Calculated properties

At the ωB97M-V//ωB97X-D3(BJ) level, the gas-phase dissociative ionization e⁻ + Rh(acac)(CO) → Rh(acac)⁺ + CO + 2 e⁻ (acac: acetylacetonato) (remark: not checked against measurements) shows a thermochemical reaction threshold ΔE(0 K) of 8.99 eV.